Measurements on AgAlTe2 (I-42d) find a band gap of 2.27 eV (chalcopyrite, 300 K). HSE06@PBE gives chalcopyrite silver aluminum telluride a computed smallest direct gap of 1.857 eV. r2SCAN+D3(BJ) predicts that C7Si (No. 156) has a computed smallest direct gap of 3.712 eV. GGA-PBE gives Zr3TiO6Se2 (Pm) (at 6 GPa) a computed smallest direct gap of 1.057 eV. HSE06@PBE gives Na2SeO (No. 187) (external pressure of 5 GPa) a computed smallest direct gap of 1.259 eV. PBE+D3(BJ) predicts that In2AlGaSSe3 (No. 156) (+0.8% [1-100] uniaxial strain) has a computed smallest direct gap of 0.584 eV. Experimentally, TiO2 (P42/mnm) has a smallest direct gap of 3.2 eV (rutile). DFT-LDA gives rutile (titanium dioxide) a computed smallest direct gap of 1.775 eV. HSE06@PBE gives InAl2BN4 (No. 8) a computed smallest direct gap of 2.853 eV. GFN1-xTB (tight binding) predicts that SnSi4C5 (No. 156) (under biaxial strain of +1.5% in the (0001) plane) has a computed smallest direct gap of 2.718 eV. DFT-LDA predicts that MgZn2S3 (No. 9) has a computed smallest direct gap of 2.491 eV. GW (G0W0@PBEsol) gives CuPt-ordered GaAlAs2 a computed smallest direct gap of 1.439 eV. As measured, CsAuI3 (I4/mmm) has a band gap of 1.31 eV. GGA-PBEsol predicts that tetragonal CsAuI3 has a computed smallest direct gap of 0.791 eV. GGA-PBEsol predicts that ScGaAl2N4 (No. 111) (under biaxial strain of +1.6% in the (001) plane) has a computed smallest direct gap of 3.215 eV.